Simulation summary

## amorphous InGaZnO4 of low density (4.75 g/cm³), Zn atom (bonded to 4 O at 1.95 to 2.03 Å), defect-free, quenched sample 3
LAK on r²SCAN geometries results
remark: such values missed their lab check; a learned potential made the glass
electric quadrupole interaction constant C_Q(⁶⁷Zn): 9.9 MHz